We ran r2SCAN on Ag2HgGeS3Te (Cm) (-1.5% biaxial strain in the (001) plane) and found that its longest Hg bond length in the first coordination shell is 2.738 angstrom and its perpendicular strain ε$_⊥$ along the (001) normal is 1.949 %.
When HgSnSe (Cmme) (-2% biaxial strain in the (001) plane) is calculated with r²SCAN+rVV10, the longest Hg bond length in the first coordination shell is 3.554 angstrom and the perpendicular strain ε$_⊥$ along the (001) normal is 0.627 %.
When ClH$_2$HgN (Pmma) (+0.5% uniaxial strain along [010]) is calculated with HSE06+D3, the longest Hg bond length in the first coordination shell is 2.085 angstrom.
We ran HSE06 on CdHg$_2$S$_5$SeZn$_3$ (Cm) (+3.6% biaxial strain in the (001) plane) and found that its longest Hg bond length in the first coordination shell is 2.657 angstrom and its perpendicular strain ε$_⊥$ along the (001) normal is -2.666 %.
We ran HSE06 on ordered Zn$_{0.5}$Cd$_{0.25}$Hg$_{0.25}$S$_{0.75}$Se$_{0.25}$ (Amm2) (+1.5% biaxial strain in the (100) plane) and found that its longest Hg bond length in the first coordination shell is 2.587 angstrom and its perpendicular strain ε$_⊥$ along the (100) normal is -1.232 %.
When montroydite (HgO) is calculated with HSE06+D3, the longest Hg bond length in the first coordination shell is 2.032 angstrom.
We ran HSE06 on ordered Hg$_{0.5}$Zn$_{0.5}$Se$_{0.5}$S$_{0.5}$ (Cc) (-2.4% uniaxial strain along [010]) and found that its longest Hg bond length in the first coordination shell is 2.653 angstrom and its mean ε$_{trans}$ is 0.779 %.
We ran HSE06 on ordered Mg$_{0.5}$Hg$_{0.5}$Te (Pmn2$_1$) (at 1 GPa) and found that its longest Hg bond length in the first coordination shell is 2.828 angstrom and its volume change is -2.424 %.
We ran r²SCAN+D3(BJ) on As$_2$Hg$_3$I$_2$ (C2/m) (at 2 GPa) and found that its longest Hg bond length in the first coordination shell is 3.024 angstrom and its volume change is -6.566 %.
When ordered Cd$_{0.6}$Hg$_{0.4}$S$_{0.8}$Te$_{0.2}$ (Imm2) is calculated with r2SCAN, the longest Hg bond length in the first coordination shell is 2.795 angstrom.
We ran HSE06 on ordered Hg$_{0.25}$Zn$_{0.75}$S (Cm) (at 0.5 GPa) and found that its longest Hg bond length in the first coordination shell is 2.520 angstrom and its volume change is -0.703 %.
We ran HSE06 on ordered Cd$_{0.5}$Hg$_{0.25}$Zn$_{0.25}$Se$_{0.75}$S$_{0.25}$ (Pmm2) (-2.4% biaxial strain in the (001) plane) and found that its longest Hg bond length in the first coordination shell is 2.655 angstrom and its perpendicular strain ε$_⊥$ along the (001) normal is 3.131 %.
When ordered Cd$_{0.5}$Hg$_{0.25}$Zn$_{0.25}$Se (Cm) (-1.6% biaxial strain in the (001) plane) is calculated with HSE06, the longest Hg bond length in the first coordination shell is 2.649 angstrom and the perpendicular strain ε$_⊥$ along the (001) normal is 1.842 %.
We ran r2SCAN on HgZn3S3Te (R3m) (-0.8% uniaxial strain along [1-100]) (remark: doubtful: the cells may differ in a second way, such as a distortion that only some of them made, so their differences needn't come from the stated change) and found that its longest Hg bond length in the first coordination shell is 2.844 angstrom.
When CsRbTl2Hg2S4 (P2) (-0.5% biaxial strain in the (001) plane) is calculated with r2SCAN, the longest Hg bond length in the first coordination shell is 2.341 angstrom.
We ran HSE06 on ordered Cd$_{0.25}$Hg$_{0.25}$Zn$_{0.5}$S (Cm) (at 4 GPa) and found that its longest Hg bond length in the first coordination shell is 2.508 angstrom and its volume change is -5.274 %.
When AsHgI$_3$Zn$_2$ (Pm) (+2.4% biaxial strain in the (010) plane) is calculated with HSE06, the longest Hg bond length in the first coordination shell is 2.509 angstrom and the perpendicular strain ε$_⊥$ along the (010) normal is -0.617 %.